Simulation summary

| crystal | case | method | remark | result |
|---|---|---|---|---|
| m-HfO$_2$ (010) slab in vacuum (P21/c, 6 cation layers) | in-plane lattice constants optimized, areas taken before relaxation, unpassivated | HSE06 on r2SCAN+rVV10 geometries | not checked against measurements; the k-mesh can miss a band edge | electron affinity from the bulk CBM, averaged over both surfaces 3.35 eV |
| a free-standing (010) film of 5 cation layers cut from non-polar orthorhombic (Pbcn) ZrO2 | indexed on a 5.0 × 5.6 × 5.2 Å cell, bare | r2SCAN+rVV10 | not checked against measurements; the Pbcn crystal isn't quite a minimum; it may have no barrier to the lower form; only metastable; the k-mesh can miss a band edge | electron affinity (EA) from the bulk conduction band minimum, higher-vacuum-level face 0.12 eV; electron affinity χ of the lower-E$_{vac}$ face, referenced to the bulk conduction band minimum 0.08 eV |